{"compound": "AuPt2Ni2Sc", "space_group": "Imm2, orthorhombic", "system": "+2.4% biaxial strain parallel to (001)", "method": "PET-MAD-S 1.6 (machine-learned potential)", "total energy per atom referenced to zero strain [meV atom⁻¹]": 11.79, "average of the two in-plane principal stresses (tension taken as positive) [GPa]": 5.013}
{"compound": "Ni3FeMn2", "space_group": "P4/mmm, tetragonal", "method": "PBEsol+SOC", "net magnetization [μB per atom]": 1.08}
{"compound": "Ru3Si4", "space_group": "C2/m", "system": "on the lattice of Ni3Si4", "method": "r2SCAN", "density of states within about 0.2 eV of the Fermi energy [states/eV per atom]": 0.357}
{"compound": "C18H16N4O2", "space_group": "P-1, triclinic", "system": "at 2 GPa", "method": "GLLB-SC", "harmonic mean of the directional hole effective masses [m0]": 3.740}
{"compound": "TaCd2N3", "space_group": "C2/m, monoclinic", "method": "PBEsol", "volume per atom [Å^3/atom]": 12.4}
{"compound": "PbPtTi", "space_group": "F-43m, cubic", "system": "cell parameters taken from HfPtPb", "method": "LDA", "K0 [GPa]": 104}
{"compound": "ScMn2B6", "space_group": "Immm", "system": "on the lattice of YMn2B6", "method": "r2SCAN", "reflectance at 589 nm [%]": 51.99, "refractive index at a wavelength of 589 nm": 2.941, "imaginary refractive index (589 nm)": 2.996, "refractive index at a wavelength of 193 nm": 1.887, "imaginary refractive index (193 nm)": 2.027}
{"compound": "Ir2PtCoSi5", "space_group": "P3m1, trigonal", "method": "PET-OMat-S (machine-learned potential)", "ΔHf [eV/atom]": -0.44}
{"compound": "InAu6Sb", "space_group": "Pmm2, orthorhombic", "method": "HSE06", "remark": "doubtful: the k-mesh, or the interpolation on it, may be too coarse", "density of states within about 0.2 eV of the Fermi energy [states/eV per atom]": 0.256}
{"compound": "Ba2Se3", "space_group": "P-1, triclinic", "method": "PBEsol", "ΔHf [eV/atom]": -1.64}
{"compound": "PdSnS", "space_group": "Pca21", "method": "r2SCAN", "Debye temperature derived from elastic moduli [K]": 325.4}
{"compound": "MoVS2Se2", "space_group": "R3m, rhombohedral", "system": "-0.8% biaxial strain parallel to (0001)", "method": "HSE06+D3(BJ)", "net magnetization [μB per atom]": 0.17}